PBEsol ΔSCF on r²SCAN geometries predicts that the Sn-N pair (Sn(In)–N(O)) in indium gallium zinc oxide in P2/m (Ga and Zn ordered in rows, charge 0, on the O site with 1 Ga at 1.94 Å and 3 In at 2.21 to 2.23 Å and the In site with 6 O at 2.17 to 2.23 Å, atom: Ga with 4 O at 1.90 to 2.25 Å and 1 N at 1.92 Å, 1.9 Å from the defect) (remark: such values missed their lab check, which had only other elements) has a Ga 2p XPS chemical shift relative to the defect-free host of -0.28 eV.